First-principles data

Compound & Symmetry & Case & Method & Remark & Result \\
\hline
Bi1 In1 & P4/nmm, No. 129 & (001) surface, 5.0 Å film & MACE-MPA-0 (machine-learned potential) & - & surface energy 0.13 J/m2 \\
ordered Sn0.25Ge0.625Si0.125 & P3m1, No. 156 & Sb_{Si} defect, 1 in 4 & r2SCAN meta-GGA & doubtful & substitution energy 0.30 eV \\